DFT results

compound	symmetry	system	method	remark	formation energy E_f [eV]
Hf2NbAl	Cmcm	neutral Nb-on-Hf antisite, 32-atom cell, from the pure elements	SOGGA11	doubtful: it includes the strain energy of another functional's geometry	-0.03
Ni3AgAl4	P4/mmm	neutral nickel vacancy (site 2 of 2), 32-atom supercell, referenced to the pure elements	DFT (r2SCAN)	-	1.19
Ta2CrS6	C2/m	neutral Ta vacancy, 36-atom cell, from the pure elements	rVV10	-	3.91
LuIr3B2	P6/mmm	neutral lutetium vacancy, 36-atom supercell, referenced to the pure elements	DFT (r2SCAN)	-	4.00
ordered Mg0.5Zn0.5In2O4	R3m	neutral oxygen vacancy (next to 3 In and 1 Zn), 28-atom supercell, referenced to the pure elements	SevenNet-0 (machine-learned potential)	-	4.05
ordered Sn0.5Ge0.5S0.125Se0.875	Pm	neutral germanium vacancy (site 3 of 3), 32-atom supercell, referenced to the pure elements	hybrid DFT (HSE06)	doubtful: it includes the strain energy of another functional's geometry	1.54
SrIr5Zn7	C2	neutral iridium-on-zinc antisite (next to 4 Ir and 6 Zn), 26-atom supercell, referenced to the pure elements	DFT (r2SCAN)	-	1.41
K5AuBi2	R-3m	neutral gold-on-bismuth antisite, 32-atom supercell, referenced to the pure elements	PET-OMat-S (machine-learned potential)	-	1.26
YSc2In3N6	P4/mmm	neutral Sc vacancy, 48-atom cell, from the pure elements	SevenNet-0 (machine-learned potential)	-	4.73
FeCo6P4	P-6m2	neutral phosphorus vacancy (9-fold site), 33-atom supercell, referenced to the pure elements	DFT-PBEsol	not the ground state	4.15
PtAu	P4/nmm	neutral nitrogen interstitial, 36-site supercell, μ_Pt at the Pt-rich limit	PET-OMAD-S (machine-learned potential)	-	2.51
Ga5AlN3P3	Cm	neutral hydrogen interstitial, 36-atom supercell, referenced to the pure elements	hybrid DFT (HSE06)	doubtful: it includes the strain energy of another functional's geometry	2.02
Y3VPd12	P4/mmm	neutral palladium vacancy (site 5 of 5), 32-atom supercell, referenced to the pure elements	r2SCAN+SOC	doubtful: it includes the strain energy of another functional's geometry	1.75
ordered Sn0.3Ge0.3Si0.4	Cm	neutral interstitial germanium, 30-atom supercell, referenced to the pure elements	SCAN	doubtful: it includes the strain energy of another functional's geometry	3.24
Ba4GeP	P4/mmm	neutral germanium vacancy, 24-atom supercell, referenced to the pure elements	r2SCAN+SOC	doubtful: it includes the strain energy of another functional's geometry	2.47
Cd3Zn3S4Se2	P1	neutral selenium-on-sulfur antisite (site 1 of 2), 36-atom supercell, referenced to the pure elements	DFT (r2SCAN)	-	0.24
RuRhAl2	Fm-3m	neutral aluminum-on-rhodium antisite, 32-atom supercell, referenced to the pure elements	SevenNet-l3i5 (machine-learned potential)	-	1.49
HfMn4Ga	F-43m	neutral hafnium vacancy, 24-atom supercell, referenced to the pure elements	DFT-PBEsol	-	4.51
YAg7Al5	C2	neutral aluminum-on-silver antisite (next to 5 Ag, 5 Al and 2 Y), 26-atom supercell, referenced to the pure elements	DFT-PBEsol	-	0.27
B5N4P	Imm2	neutral lithium interstitial, 70-atom supercell, referenced to the pure elements	DFT-PBEsol	doubtful: the cell isn't fully relaxed	4.59
Zr4SnSe5Te5	P3m1	neutral selenium vacancy (site 1 of 5), 45-atom supercell, referenced to the pure elements	r2SCAN+D3(BJ)-ATM	-	3.65
Sc3Si5	P31m	neutral interstitial scandium, 24-site supercell, μ_Sc at the Sc-rich limit	AM05	doubtful: it includes the strain energy of another functional's geometry	1.36
MgY2In9	P4/mmm	neutral Y vacancy, 24-atom cell, from the pure elements	PET-MAD-S 1.6 (machine-learned potential)	-	2.33
La2Ir3AgGa4	P-4m2	neutral iridium vacancy (5-fold site), 30-atom supercell, referenced to the pure elements	DFT-PBEsol	-	1.22
BaSrZnAl	R3m	neutral Sr vacancy, 28-atom cell, from the pure elements	SevenNet-0 (machine-learned potential)	-	1.23
Sr2AuAg3Al4	P-4m2	neutral Al vacancy (site 2 of 3), 30-atom cell, from the pure elements	DFT (r2SCAN)	-	1.18
Ba4Ni	Fdd2	neutral oxygen interstitial, 30-site supercell, μ_Ni at the Ni-rich limit	hybrid DFT (HSE06)	doubtful: it includes the strain energy of another functional's geometry	-3.97
La2Pd2PAsO2	P4mm	neutral arsenic-on-phosphorus antisite, 32-atom supercell, referenced to the pure elements	DFT (r2SCAN)	-	0.10
Ga6PAs3Sb2	C222	neutral O interstitial, 24-atom cell, from the pure elements	DFT (r2SCAN)	-	-1.64
Zr4AuGaN2	P-6m2	neutral gallium-on-zirconium antisite (site 1 of 2), 32-atom supercell, referenced to the pure elements	SevenNet-l3i5 (machine-learned potential)	-	2.53
Fe2Pt2PdNi3	P4mm	neutral nickel-on-platinum antisite, 32-atom supercell, referenced to the pure elements	DFT-PBEsol	-	0.14
BaSrPdAl	R3m	neutral barium-on-strontium antisite, 28-atom supercell, referenced to the pure elements	DFT (r2SCAN)	-	0.07